We ran PBE on cassiterite (SnO2) (-2.4% (110) biaxial strain) and found that its lattice constant a is 4.796 Å, its lattice constant c is 3.165 Å, its density is 6.880 g/cm³, its mean distance to the nearest neighbour is 2.053 Å, its shortest distance from O to its first shell of neighbours is 2.039 Å and its longest distance from O to its first shell of neighbours is 2.102 Å. Experiment gives unstrained SnO2 (tetragonal, P42/mnm) a = 4.737, c = 3.185 Å and a density of 6950 kg/m³ (293 K).
We ran PBE on In2PSb (R3m, No. 160) (under an applied pressure of 2 GPa) and found that its lattice constant a is 4.383 Å, its lattice constant c is 21.62 Å, its density is 5.296 g/cm³, its mean distance to the nearest neighbour is 2.623 Å, its shortest distance from P to its first shell of neighbours is 2.549 Å and its longest distance from P to its first shell of neighbours is 2.635 Å.
When BaSbCl (Cc, No. 9) (+1% uniaxial strain parallel to [010]) is calculated with PBEsol, the volume is 36.1 Å³ per atom.
We ran PBEsol on CsCl-type CoSi (Pm-3m) (+3.6% biaxial strain in the (111) plane) and found that its net moment is 0.26 μB per atom.